Be$_{3}$ZnAt$_{8}$ in C2, No. 5 | optB86b-vdW (remark: doubtful: it includes the strain energy of another functional's geometry) | mixing energy relative to BeAt$_{2}$ and ZnAt$_{2}$ in the Ibam structure: 4.332 meV per atom